Simulation summary

Mg<sub>3</sub>ZnSe<sub>4</sub> (space group I-42m); r²SCAN; formation energy: -1.31 eV/atom
Nd<sub>3</sub>Ta<sub>2</sub>N<sub>6</sub> (space group I4/mmm), no spin; r²SCAN; formation energy: -1.58 eV/atom
Rb<sub>2</sub>SiS<sub>3</sub> (space group C2/m); r²SCAN; formation energy: -1.31 eV/atom
Ba2RhC2 (space group P-3m1); r²SCAN; formation energy: -0.28 eV/atom
cesium tetrafluoroaluminate (CsAlF<sub>4</sub>) (space group P-62m); r²SCAN; formation energy: -3.65 eV/atom
Sb<sub>2</sub>TeBr (space group R-3m); HSEsol; formation energy: -0.25 eV/atom
K<sub>3</sub>LaTe<sub>2</sub>O<sub>9</sub> (space group P6<sub>3</sub>/mmc); r²SCAN; formation energy: -1.94 eV/atom
Ag6TcF12 (space group R-3); r²SCAN; formation energy: -1.58 eV/atom